Simulation summary

Calculations on Y on Zr's site next to a vacancy of O in HfZrO4 in Pc (an ordered alloy, in its lowest form at each charge) with DFT-r2SCAN (remark: the supercell may bias an open shell's anisotropy; not checked against measurements) yield a lowest principal value of the elastic dipole (positive if it expands the crystal) (charge 0) of 3.2 eV, a middle principal value of the elastic dipole (positive if it expands the crystal) (charge 0) of 4.4 eV and a highest principal value of the elastic dipole (positive if it expands the crystal) (charge 0) of 7.0 eV.
Calculations on Re on Al's site in wurtzite AlN in P63mc (net spin 0 μB at charge +4 and 1 μB at charge +3) with DFT-HSE06 (remark: an unsure charge correction; such values missed their lab check) yield an emission width at 0 K (electron capture at charge +4) of 0.54 eV.
Calculations on the wet-etch step in which HF in water breaks the Al-Sb bond of the AlSb cluster model Al(OH)2(H2O)-SbH2 (3 further explicit waters, etchant at 1 mol/L, a path on which the metal first binds the new group) with ωB97M-V/SMD//B3LYP-D4 (remark: this method missed its lab check; includes the metal's uptake of water; the metal may hold too few waters) yield an electronic energy of the second intermediate relative to the separated reactants (with the bond broken and a new group other than water on the metal) of -129.9 kJ/mol and an electronic energy of the third transition state relative to the separated reactants (H transfer) of -99.4 kJ/mol.
Calculations on the gas-phase ion-pair formation e⁻ + TeMe(OSiMe3) → Te(OSiMe3)⁻ + CH3⁺ + e⁻ with PBE0-D3(BJ)//ωB97X-D3(BJ) (remark: not checked against measurements) yield a thermochemical threshold energy at 0 K of 10.28 eV.
With DFT-r2SCAN, we obtain for an Ag dopant on an Al site in α-Al2O3 (net spin 1 μB at charge -1 and 0 μB at charge -2) a mass-weighted displacement ΔQ between the charge states (-1/-2) of 3.77 amu^½ Å and a largest displacement of an atom between the charge states (-1/-2) of 0.33 Å.
With r2SCAN+rVV10, we obtain for one Al atom adsorbed on F-covered TiN(111) (1 ML F at the positions of the next N plane) (remark: this method missed its lab check on barriers; the adatom is metastable, as it's lower once it enters or rearranges the surface; an idealized termination) a hopping diffusion barrier in the easiest direction of 0.094 eV.
Calculations on Si3H8* → SiH3SiH2SiH2* + H* on the Si-terminated tetragonal MoSi2(112) surface with 4.0 N(CH3)2/nm² preadsorbed (1.24 nm² cell) with optB88-vdW//rev-vdW-DF2 (remark: not checked against measurements) yield a reaction energy (each species adsorbed separately) of -0.44 eV.
Calculations on a C atom (in C8H13HfO; bonded to 3 C and Hf) of the adsorbed product of the step O-H* + Hf(MeCp)2Me(OMe) → O-Hf(MeCp)Me(OMe)* + MeCpH on hydroxylated monoclinic HfO2(-111), with 2.3 terminal OH and 2.3 bridging OH per nm² (coverage 0.76 per nm²) with r2SCAN ΔSCF on r2SCAN+rVV10 geometries (remark: not checked against measurements; the product may have lower forms) yield a core-level C 1s binding-energy shift (relative to C bonded to 3 C and Hf in gaseous Hf(MeCp)2Me(OMe)) of -0.20 eV.
Calculations on a free-standing ZrO2 slab (parent phase: polar orthorhombic Pca21, orientation: (010), cation layers: 6) (polar axis c, with 1 × (O replaced by 2 Cl) on each face per 27 Å² cell) with r2SCAN+rVV10 (remark: not checked against measurements; the bare film is only metastable) yield an energy change from the bare film (per O replaced by 2 Cl, taking up HCl and giving off H2O, negative if favorable) of -1.726 eV and a change in ionisation energy from the bare film (from the bulk band edge, mean of both faces) of 1.26 eV.
With r2SCAN ΔSCF on r2SCAN+rVV10 geometries, we obtain for a surface Ga atom (bonded to 3 As, and to Cl of the adsorbate; 0.4 Å below the adsorbate-free surface's top heavy atom; one of 2 alike) beside intact adsorbed TiCl4 on clean GaAs(110) surface (coverage 0.74 per nm²) (remark: its lab check passed, but had no case like this; its calibration, in a metal, may not carry over) a core-level Ga 2p3/2 binding energy (from the vacuum level of the adsorbate-free surface, calibrated to one measured line) of 1122.16 eV.
Calculations on aqueous complex formation ([Zr(OH)2(H2O)6]^2+ + C6H6O3 = [Zr(C6H5O3)(OH)(H2O)4]^2+ + 3 H2O) (ligand, in any protonation state: maltolate) with r2SCAN-D4/SMD//B3LYP-D4 with no outer waters (remark: not checked against measurements, and ωB97M-V/SMD's mean absolute error on binding constants is 9.3 log units) yield a log10 of the equilibrium constant at 25 °C of 11.1.
Calculations on one H2O molecule in amorphous ZrSiO4 network (at one cell's bottleneck, in a ring of 4 Zr, 2 Si and 6 O atoms, centred 2.03 Å from the nearest atom of the undisturbed glass, closest contact H to O 1.63 Å) with r2SCAN+rVV10 (remark: a learned potential made the glass; for the intact gas, which may also react with the glass; a lower path may be missing) yield a length of the hop over the barrier of 2.8 Å, a largest net move of an atom of the glass in the hop over the barrier of 1.0 Å, a barrier of that single hop from its shallower side (at coarser settings) of 0.28 eV and a barrier of that single hop from its deeper side (at coarser settings) of 2.23 eV.
With r2SCAN molecular dynamics, we obtain for one impact of a neutral 25 eV Kr atom on initially bare Si(100), with buckled dimers (p(2×2)), after adding 10.2 Cl per nm² (incident along the normal, on a line that passes 1.55 Å from Cl 0.7 Å below the top and 1.81 Å from Cl 1.9 Å below the top, slab at 0 K) (remark: one trajectory, not a mean) a kinetic energy of the atoms that stay (at the run's end, after 589 fs) of 5.52 eV, a gain in potential energy (at the run's end, after 589 fs) of 8.14 eV and an energy carried off by the damping that stands for the surrounding solid (at the run's end, after 589 fs) of 9.20 eV.
With ωB97M-V/SMD//B3LYP-D4, we obtain for hydrolytic cleavage of the silicon–oxygen bond of the SiO2 model compound Si(OH)2F-OSi(OH)3 by H3O⁺ in aqueous acid (1 further explicit water, etchant at 1 mol/L, associative path) (remark: this method missed its lab check; with so few waters the separated reactants lie too high, so the etchant seems too reactive) a Gibbs energy of the reactant complex relative to the separated reactants (25 °C) of 29.3 kJ/mol, a Gibbs energy of the first transition state relative to the separated reactants (Si-O forms, 25 °C) of 60.5 kJ/mol, a Gibbs energy of the first intermediate relative to the separated reactants (adduct, 25 °C) of 59.4 kJ/mol, a Gibbs energy of the second transition state relative to the separated reactants (H transfer, 25 °C) of 88.7 kJ/mol, a Gibbs energy of the second intermediate relative to the separated reactants (adduct, 25 °C) of 86.9 kJ/mol and a Gibbs energy of the third transition state relative to the separated reactants (H transfer, 25 °C) of 88.8 kJ/mol.
Calculations on Cd migration by the vacancy mechanism in Mo3Al in Pm-3n (on Mo's site, paired with a vacancy of Mo, rich limits set by the pure elements or spontaneous vacancies, ignoring other compounds) with DFT-r2SCAN (remark: this method missed its lab check; an upper bound; diffusion in real samples may be far faster) yield an activation energy of diffusion with equilibrium vacancies (Mo-rich) of 5.79 eV and an activation energy of diffusion with equilibrium vacancies (Al-rich) of 5.44 eV.
With DFT-HSE06, we obtain for Zn on Hf's site near the interface of amorphous HfO2 on amorphous InGaZnO4 (5.5 Å into the amorphous HfO2 from interface 2, at a site bonded to 7 O) (remark: one site in one model; a metastable level; involves a charge at which the stack's own anions bond to each other; this method missed its lab check; includes rebonding) a mass-weighted displacement ΔQ between the charge states (0/-1) of 13.8 amu^½ Å.
Calculations on a Ga atom (with a share of the trapped electrons; neighbours O at 1.89, 1.89 and 1.94 Å; nearest metal Ga at 2.39 Å; 2.52 Å from the defect) at an O vacancy (charge 0; the missing O was bonded to 3 Ga; nearest metals Ga at 1.6 Å, Ga at 2.5 Å, Zn at 2.6 Å, Ga at 2.6 Å and Ga at 3.3 Å) in amorphous In-Ga-Zn-O (In:Ga:Zn = 1:3:2) with DFT-r2SCAN (remark: not checked against measurements; a learned potential made the glass; with the core hole its sign may differ) yield an initial-state Ga 1s binding-energy shift (relative to its element's mean in the defect-free film) of 0.27 eV and an initial-state Ga 1s binding-energy shift (relative to the same atom without the defect) of -0.29 eV.
With r2SCAN on HSE06 geometries, we obtain for a complex of an Al dopant on a Si site and a Si antisite on the Hf site in tetragonal HfO4Si in I41/amd (charge 0, spin 1/2, about C1 symmetry, nucleus: Hf with 8 O at 2.10 to 2.43 Å, 3.54 Å from the atom with the most spin) (remark: a lower, rearranged state exists; the isotropic part lacks core polarization) an isotropic ¹⁷⁷Hf hyperfine coupling a of -9.81 MHz and an axial ¹⁷⁷Hf hyperfine coupling b (A∥ = a + 2b) of 0.42 MHz.
Calculations on an Y atom dissolved interstitially in amorphous HfO2 (charge +3, Fermi level at mid-gap, mean over cells' lowest sites) with PBEsol on r2SCAN geometries (remark: not checked against measurements; a learned potential made the glass; the glass settled further in some cells) yield a solution energy (against bulk Y) of -4.86 eV and a solution energy (against a free Y atom) of -9.48 eV.
Calculations on crystalline ZnTe (F-43m) containing 6.25 N_Te impurities per hundred Te sites (1.1×10²¹ cm⁻³) (periodic array of neutral dopants, at the undoped r2SCAN+rVV10 lattice, no spin-orbit coupling) with HSE06 on r2SCAN geometries (remark: not checked against measurements) yield a dopant scattering potential for holes (rms matrix element times cell volume, between states 0.73 Å⁻¹ apart and 0.23 eV from the band edge) of 90 eV Å³.
Calculations on an O atom (bonded to 2 In and 1 Zn; to 2 In, 1 Ga and 1 Zn without the defect; 3.51 Å from the defect) at interstitial H (charge +1; as a hydroxyl; nearest metals Ga at 2.5 Å, In at 2.6 Å, In at 2.7 Å, In at 2.8 Å and In at 2.8 Å) in amorphous In-Ga-Zn-O (In:Ga:Zn = 3:2:1) with DFT-r2SCAN (remark: such values missed their lab check; a learned potential made the glass) yield a quadrupole coupling C_Q of ¹⁷O of 4.10 MHz and a field-gradient asymmetry η of 0.42.
With DFT-r2SCAN, we obtain for an O atom (bonded to 2 In and 1 Ga; 3.89 Å from the defect) at interstitial H (charge +1; as a hydroxyl; nearest metals In at 2.6 Å, In at 2.7 Å, Ga at 2.7 Å, In at 2.8 Å and In at 3.0 Å) in amorphous In-Ga-Zn-O (In:Ga:Zn = 2:1:2) (remark: not checked against measurements; a learned potential made the glass; without the cell's charged background, about 0.2 eV higher per unit of positive charge; with the core hole its sign may differ) an initial-state O 1s binding-energy shift (relative to its element's mean in the defect-free film) of 0.14 eV and an initial-state O 1s binding-energy shift (relative to the same atom without the defect) of -0.20 eV.
With r2SCAN with half a core hole, we obtain for an O atom (neighbours Ga at 1.83 Å (which has 4 O), Ga at 1.85 Å (4 O), Zn at 2.14 Å (4 O); 3.19 Å from the defect) at an O vacancy (charge 0; the missing O was bonded to 1 In and 2 Zn; nearest metals Zn at 1.9 Å, Zn at 2.0 Å, Ga at 2.7 Å, In at 2.7 Å and Zn at 3.5 Å) in amorphous In-Ga-Zn oxide (In:Ga:Zn = 1:1:2) (1 eV broadening, energy scale calibrated to ZnO's measured peak) (remark: not checked against measurements; a learned potential made the glass) a peak cross-section of the O K-edge absorption (1st of 4 peaks) of 1.19 Mb, a peak cross-section of the O K-edge absorption (2nd of 4 peaks) of 1.15 Mb, a peak cross-section of the O K-edge absorption (3rd of 4 peaks) of 0.82 Mb and a peak cross-section of the O K-edge absorption (4th of 4 peaks) of 0.61 Mb.
Calculations on the second intermediate in the aqueous cleavage of the Si-Si bond of Si(OH)3-SiH(SiH3)2 (a cluster model of silicon) by F⁻ (3 further explicit waters, etchant at 1 mol/L, associative path; at this point: with the bond broken and a new group on the center) with ωB97M-V/SMD//B3LYP-D4 yield an intrinsic atomic orbital charge on the central Si of 1.99 e, an intrinsic atomic orbital charge on the leaving Si of -0.44 e and a Si-F Wiberg bond order (new bond) of 0.61.
Calculations on an adatom of N on free-standing monolayer 1T-ZrS2 with r2SCAN+rVV10 (remark: a further charge may be stable) yield a most stable charge with Fermi level in mid gap of 0.00 e.
Calculations on the reaction Sn* + 4 F* + 2 HNMe2(g) → Sn vacancy + SnF2(NMe2)2(g) + 2 HF(g) at a top Sn atom (originally bonded to 5 O and 1 F) on fluorinated rutile SnO2(110), with 9.3 F per nm² (1.29 nm² cell) with HSE06-D3(BJ)//r2SCAN+rVV10 (remark: r2SCAN+rVV10 missed its lab check on which materials etch; sensitive to the slab's thickness) yield an overall reaction energy per atom removed of 6.41 eV.
Calculations on Al(CH3)F* → AlF* + CH3* on Al-terminated Ni2Al3(10-11) with rev-vdW-DF2 (remark: this method missed its lab check; the barrier may be too low, as DFT didn't follow the whole path) yield an activation barrier from the adsorbed reactant of 0.46 eV.
Calculations on the reaction O-SiF3* + H2O → O-SiF2(OH)* + HF (co-reactant's ligand exchange; following O-H* + SiF4 → O-SiF3* + HF; the grafted Si is bonded to one O of the surface) on α-cristobalite SiO2(101) at a hydroxyl coverage of 4.9 nm⁻² (one OH per silanol Si) (1.63 nm² cell) with transition-state theory on RPBE//r2SCAN+rVV10 (remark: r2SCAN+rVV10 missed its lab check on barriers; a higher saddle may lie on the way) yield a log10 of the rate constant of crossing the barrier in s⁻¹ (from the adsorbed state, 300 °C) of 2.1 and a log10 of the rate constant of crossing the barrier in s⁻¹ (from the adsorbed state, 400 °C) of 3.4.
With rev-vdW-DF2, we obtain for substitutional I at the Ti site 5.1 Å below the Si/Ti-terminated TiSi(210) surface (axes b < c < a) a height of I above the clean surface's top atoms of -5.33 Å, a displacement of I from the lattice site of 0.59 Å, a distance from I to the nearest Si of 2.44 Å, a distance from I to the nearest Ti of 2.79 Å, a Bader charge of I of -0.55 e and a largest displacement of a host atom of 0.46 Å.
Calculations on an O atom (bonded to 4 Zn; 2.49 Å from the defect) at an O vacancy (charge +2; the missing O was bonded to 1 In and 3 Zn; nearest metals Zn at 2.2 Å, In at 2.3 Å, Zn at 2.3 Å, Zn at 2.5 Å and Zn at 3.3 Å) in a-InZnO (In:Zn = 1:5) with DFT-r2SCAN (remark: not checked against measurements; a learned potential made the glass; without the cell's charged background, about 0.2 eV higher per unit of positive charge; with the core hole its sign may differ) yield an initial-state O 1s binding-energy shift (relative to its element's mean in the defect-free film) of 0.28 eV and an initial-state O 1s binding-energy shift (relative to the same atom without the defect) of 0.25 eV.
Calculations on the H-elimination step Mo((CH3)3CN)2(N(CH3)2)2* → Mo((CH3)3CN)2(CH3NCH2)(N(CH3)2)* + H* on an Mo(110) surface carrying 14.3 Si atoms nm⁻² (1.75 nm² cell) with harmonic transition-state theory on r2SCAN+rVV10//rev-vdW-DF2 (remark: the same calculation in rev-vdW-DF2 missed its lab check on clean surfaces' barriers; an adsorbed state may be short-lived) yield a log10 of the forward rate constant in s⁻¹ (200 °C) of -4.1, a log10 of the forward rate constant in s⁻¹ (300 °C) of -1.1 and a log10 of the forward rate constant in s⁻¹ (400 °C) of 1.0.
With DFT-HSE06, we obtain for a complex of a F dopant on a C site and a P dopant on a C site in 4H-CSi (4H polytype, charge +1, spin 1/2, on the quasi-cubic site of C and the quasi-cubic site of C, about C1 symmetry, nucleus: P with 4 Si at 2.16 to 2.24 Å, part of the defect, 3.54 Å from the atom with the most spin) (remark: the isotropic part lacks core polarization) a principal ³¹P hyperfine value (smallest in size) of 47.3 MHz, a principal ³¹P hyperfine value (middle in size) of 47.8 MHz and a principal ³¹P hyperfine value (largest in size) of 66.5 MHz.